Q: What does r2SCAN give for In2AgBaGe [I4mm]?
A: The resistivity × MFP, worst axis is 118 ×10⁻¹⁶ Ω m².